{"formula": "Li₃WO₃N", "sg": "P6₃mc", "xc": "r2SCAN meta-GGA", "magnetization M [μB/atom]": 0.00}